Computed values

Within HSE06, an adatom of Hf on free-standing monolayer 2H-MoSe2 (remark: the same atoms are lower as another defect; such sites, shapes and spins missed their lab check) is found to have a Bader partial charge on the Hf atom, cell charge +1 of 1.09 e, a M_tot (spin only, q = 0) of 2 μB, a dNN(Hf–Se), q = 0 of 2.40 Å, a height of the Hf atom above the outermost atomic plane (q = 0) of 0.98 Å, a Bader partial charge on the Hf atom, cell charge 0 of 1.47 e and a M_tot (spin only, q = -1) of 1 μB.